{"formula": "As2CCsK", "sg": "C2/m, no. 12", "case": "periodic 4/4 multilayer", "xc": "HSE06", "mean nearest-neighbor distance d_NN(K) [Å]": 3.059, "mean nearest-neighbor distance d_NN(Cs) [Å]": 3.347}